Simulation summary

Crystal & System & Theory & Remark & Ground-state QTAIM charge of Ru [e] & Bader charge of Ru with the core hole (hole charge included) [e] \\
\hline
Ru(0001), with a quarter layer of O in hcp hollows (2×2) & surface Ru atom (bonded to 9 Ru, and to C of the adsorbate; 1.2 Å below the adsorbate-free surface's top heavy atom) beside intact adsorbed hexafluorobutadiene, coverage 0.99 per nm² & r2SCAN on r2SCAN+rVV10 geometries & at best metastable, as a reacted form is lower; a bond of the surface opens & 0.12 & -0.21 \\